Computed values

GGA-PBEsol predicts that Ir substituting for In in In2Si2O7 (Fd-3m) (1 in 8) has a substitution energy of 3.77 eV.
LDA gives the Ta_Y defect (site 2 of 2) in monoclinic Y-Zn-Ga compound Y3Zn2Ga4 (C2/m) (1 in 9) a density of states N(E) averaged over approximately E_F ± 0.4 eV of 0.470 states/eV per atom.
HSE gives the (010) surface plane of monoclinic Cs2BaI4 (cesium barium iodide) (C2/m) (5.1 Å film) a surface energy of 0.10 J/m².
LDA gives a freestanding sheet of trigonal NbCoTe2 (niobium cobalt telluride) (P3m1) (3 layers) (remark: doubtful) a work function Φ of 4.97 eV.
HSE gives the (110) surface plane of tetragonal Ta-Mo compound TaMo8 (I4/mmm) (6.7 Å film) (remark: doubtful: it includes the strain energy of another functional's geometry) a surface energy of 3.41 J/m².
SOGGA predicts that rhombohedral AgNi2AsO6 (R3) has a largest local magnetic moment (spin contribution) of 1.419 μB.
r2SCAN+SOC gives the (100) surface plane of monoclinic Au-Ag compound Au8Ag3 (C2/m) (13.2 Å film) a work function Φ of 4.87 eV.
HSE gives the Nb_Mg^0 defect in tetragonal Mg-Nb-Ir compound MgNb2Ir3 (P4/mmm) (24-atom cell) a density of states N(E) averaged over approximately E_F ± 0.4 eV of 0.579 states/eV per atom.
SevenNet-l3i5 (machine-learned potential) gives Ag2AuVSe4 (P-42m) a polycrystalline shear modulus in the Voigt-Reuss-Hill approximation of 4.81 GPa, an isotropic Young's modulus in the Voigt–Reuss–Hill (VRH) scheme of 13.20 GPa, a frequency of the highest optical mode at Γ in the computed cell of 309.7 cm^-1, a Hill-averaged Poisson ratio of 0.374, a longitudinal wave speed c_L in a polycrystal of 2.133 km/s and a transverse acoustic velocity v_T in polycrystalline form of 0.958 km/s.
LDA gives tetragonal SrCuAs (strontium copper arsenide) (I4_1md) a calculated highest occupied to lowest unoccupied eigenvalue gap of 0.000 eV.
r2SCAN+rVV10 gives the V_Sn^0 defect (site 1 of 2) in trigonal TiSn2Pt2Se10 (titanium tin platinum selenide) (P3m1) (45-atom cell, from the pure elements) a formation energy of 3.01 eV.
GGA-PBEsol predicts that the Al_Zn defect (6-fold site) in triclinic Zr-Ni-Zn compound ZrNiZn3 (P-1) (1 in 18) has a density of states N(E) averaged over approximately E_F ± 0.4 eV of 0.533 states/eV per atom.
r²SCAN gives the (11-20) surface plane of rhombohedral cesium strontium bromide (R3c) (8.4 Å film) (remark: doubtful: it includes the strain energy of another functional's geometry) a surface energy of 0.22 J/m².
SOGGA11 predicts that orthorhombic Y4BiTe3 (yttrium bismuth telluride) (Cmmm) has a density of states N(E) averaged over approximately E_F ± 0.4 eV of 0.506 states/eV per atom.
BEEF-vdW predicts that the (010) surface plane of monoclinic KRuO3 (potassium ruthenium oxide) (P2_1/c) (8.2 Å film) (remark: doubtful) has an E_vac − E_VBM of 4.52 eV.
GGA-PBEsol predicts that Os substituting for Fe in CrFe2AlC (P4/mmm) (1 in 12) has a density of states N(E) averaged over approximately E_F ± 0.4 eV of 0.851 states/eV per atom, a spin polarization ratio near the Fermi energy of -10.77 %, a M_tot per cell of 15.88 μB and a largest local magnetic moment (spin contribution) of 1.132 μB.
GGA-PBEsol predicts that monoclinic Pd5Ge (palladium germanide) (C2/m) has a V/N of 14.6 Å³/atom.
rVV10 gives the Ag_W defect in tetragonal tungsten digermanide (I4/mmm) (1 in 9) a density of states N(E) averaged over approximately E_F ± 0.4 eV of 0.251 states/eV per atom.
r²SCAN predicts that Hf4CrN3 (P63/mmc) has a density of states N(E) averaged over approximately E_F ± 0.4 eV of 0.388 states/eV per atom, a spin polarization ratio near the Fermi energy of 23.63 % and a largest local magnetic moment (spin contribution) of 3.054 μB.
LDA gives rhombohedral CsReCl6 (cesium rhenium chloride) (R-3) a density of states N(E) averaged over approximately E_F ± 0.2 eV of 0.628 states/eV per atom, a spin polarization ratio near the Fermi energy of 98.63 % and a largest local magnetic moment (spin contribution) of 1.329 μB.
SevenNet-0 (machine-learned potential) gives a neutral Al vacancy (site 1 of 3) in In2Al3P5 (Cm) (30-atom cell, from the pure elements) a formation energy of 2.74 eV.
HSE predicts that the (100) surface plane of tetragonal Pt7AlGe2 (platinum aluminum germanide) (I4/mmm) (6.0 Å film) has a density of states N(E) averaged over approximately E_F ± 0.2 eV of 0.250 states/eV per atom.
PET-OMat-S (machine-learned potential) predicts that orthorhombic Zr-Ru-Co-Al compound ZrRuCoAl (Imm2) has a V/N of 14.7 Å³/atom.
DD-PBE0 predicts that Li substituting for Mg (site 1 of 3) in Mg3ZnO4 (Cm) (1 in 12) has a calculated widest DOS gap near the Fermi level E_F of 4.104 eV, a calculated highest occupied to lowest unoccupied eigenvalue gap of 1.208 eV, a M_tot per cell of 1 μB and a largest local magnetic moment (spin contribution) of 0.343 μB.
r²SCAN predicts that the V_Mg^0 defect in tetragonal Mg-Zr-Al compound MgZr2Al (I4/mmm) (32-atom cell, from the pure elements) has a formation energy of 1.71 eV.
HSE predicts that the Sc_Ca defect in tetragonal CaPtSiGe2 (I4mm) (1 in 5) has a density of states N(E) averaged over approximately E_F ± 0.4 eV of 0.259 states/eV per atom.
r2SCAN+rVV10 predicts that Al substituting for In in In2Ga2PAs3 (Amm2) (1 in 8) (remark: doubtful: it includes the strain energy of another functional's geometry) has a substitution energy of -0.60 eV.
r²SCAN gives the Sb_P defect (next to 3 Cu and 6 Mn) in hexagonal La2Cu9Mn3P7 (lanthanum copper manganese phosphide) (P-6) (1 in 14) (remark: not the ground state) a density of states N(E) averaged over approximately E_F ± 0.4 eV of 0.223 states/eV per atom, a spin polarization ratio near the Fermi energy of -12.96 %, a M_tot per cell of 28.37 μB and a largest local magnetic moment (spin contribution) of 4.141 μB.
r2SCAN+SOC gives the (110) surface plane of tetragonal Rh-Cu compound Rh8Cu (I4/mmm) (11.3 Å film) a density of states N(E) averaged over approximately E_F ± 0.2 eV of 1.591 states/eV per atom.
GGA-PBEsol gives the Pt_Pd defect in tetragonal W-Pd-Ni compound WPdNi6 (P4/mmm) (1 in 4) a substitution energy of -0.27 eV.
r2SCAN+rVV10 gives the (001) surface of NbNiB2 (Pnma) (4.1 Å film) a work function Φ of 4.87 eV.
HSE predicts that the (110) surface plane of monoclinic Pt-Ni-Cu compound Pt4NiCu5 (C2/m) (10.9 Å film) has a calculated E_gap of 0.00 eV.